Calculated properties

Compound, Symmetry, Case, Theory, Remark, Result
Zr₂Ti₂PdPt₃Si₄, Fmm2, -, PET-OMat-S (machine-learned potential), -, Hill-averaged shear modulus G_H 67.33 GPa; modulus of elasticity (Hill average) 175.4 GPa; highest Γ-point phonon frequency of the simulation cell 335.9 1/cm; enthalpy of mixing ΔH_mix from the P4̄m2 end members ZrTiPt₂Si₂ and ZrTiPd₂Si₂ 1.861 meV atom⁻¹; ν_H 0.302; aggregate compressional wave velocity V_P 5.353 km/s
D019 MoCo₃, -, -, PBEsol+DMFT, -, largest local d moment surviving at long times in the paramagnet 0.256 μB; largest instantaneous d-electron local moment 1.771 μB; m*/m_band 1.567
Hf₃NiIr₂Cu₃Al₃, Imm2, -, HSE, -, average DOS within approximately ±0.4 eV of the Fermi level 0.411 states/eV per atom; enthalpy of mixing ΔH_mix from the F4̄3m end members HfIrCuAl and HfNiCuAl 2.528 meV atom⁻¹
YNi₂Si₂, I4/mmm, -, r²SCAN, -, lowest optical-branch frequency at the BZ center (negative for an imaginary mode) 142.8 1/cm
Al₃InSe₄, Pm3̄m, "+1.6% uniaxial strain along [110], other dimensions held", HSE, -, "average DOS within approximately ±0.2 eV of the Fermi level 0.356 states/eV per atom; elastic strain energy 1.501 meV atom⁻¹; uniaxial stress (+ tensile, − compressive) 1.499 GPa"
Co₂HfSi₂, I4/mmm, +1.2% shear strain between [100] and [001], HISS, -, lowest optical-branch frequency at the BZ center (negative for an imaginary mode) 143.5 1/cm
In₂Ga₃N₅, Imm2, -, GGA-PBEsol, without LO-TO splitting, top zone-centre optical mode 660 1/cm
CsRb2Na3As2, R-3m, -, r²SCAN, doubtful: the cell and its end members may not have kept one structure, enthalpy of mixing ΔH_mix from the R3̄m end members Cs₃Na₃As₂ and Rb₃Na₃As₂ -11.73 meV atom⁻¹
SrAg₂SiS₄, I222, -, r²SCAN, without LO-TO splitting, top zone-centre optical mode 512 1/cm
PtPd₃, Pm3̄m, on the lattice of PtNi3, DFT-LDA, -, average DOS within approximately ±0.2 eV of the Fermi level 1.301 states/eV per atom; mean magnitude of the group velocity on the Fermi surface 3.995 10⁵ m/s
Ta₂NbTiN₄, Pmm2, -, HSEsol, -, calculated band-gap energy 0.00 eV
TiTaNbRh, F4̄3m, -, HSEsol, doubtful, mean magnitude of the group velocity on the Fermi surface 3.292 10⁵ m/s
Ni₂AgCuIn₂, P3m1, -2% biaxial strain in the (11-20) plane, HSEsol, -, calculated band-gap energy 0.00 eV
SrMg5, P6/mmm, -, LDA (VWN), -, average DOS within approximately ±0.2 eV of the Fermi level 0.583 states/eV per atom
CaPt2SiGe, I4mm, -, HSE, -, formation energy -0.90 eV/atom
Hf₆N₂O, P3̄1m, at 5 GPa, GGA-PBEsol, without LO-TO splitting, top zone-centre optical mode 554 1/cm
BaHfAs2O8, C2/m, -, GGA-PBEsol, without LO-TO splitting, top zone-centre optical mode 931 1/cm
InGa₂Al₃As₄Sb₂, Cm, -, GGA-PBEsol, -, cell volume per atom 25.6 Å^3/atom
Tl₃Ga₃SeS₂Te₃, P1, at 1 GPa, rVV10, without LO-TO splitting, top zone-centre optical mode 314 1/cm
HfTiCN, I4₁md, -, PBEsol+DMFT, -, largest local d moment surviving at long times in the paramagnet 0.070 μB; largest instantaneous d-electron local moment 1.480 μB; m*/m_band 1.101
sodium tin tribromide, Cmc2₁, +0.5% biaxial strain in the (010) plane, r2SCAN+rVV10, -, d_max from Sn to its first coordination shell 3.284 Å; strain perpendicular to the (010) plane -0.464 %
Ag₂CdZrS₄, I4̄2m, -1% biaxial strain in the (100) plane, PET-MAD-S 1.6 (machine-learned potential), -, elastic strain energy 0.449 meV atom⁻¹; average in-plane stress (tensile positive) -0.305 GPa
Al3BN2P2, P-4m2, -, MACE-MPA-0 (machine-learned potential), -, cell volume per atom 13.1 Å^3/atom
ZnAl₂GeO₆, R3, -, r²SCAN, without LO-TO splitting, top zone-centre optical mode 733 1/cm